Calculated properties

According to r2SCAN, Mg on Ru's site at the coherent twin boundary on (10-11) in Ru (space group P63/mmc) (remark: not checked against measurements) has an E_seg at the tighter in-plane site of the fault, negative for binding of -0.163 eV and a minimum segregation energy among sites near the fault, negative if attractive of -0.193 eV.